First-principles data

formula; system; method; remark; total spin magnetic moment of the cell [μ_B]; maximum local spin moment [μ_B]
2H-WTe2; As_W center, 1 in 8; r²SCAN+rVV10; doubtful; 0.333; 0.176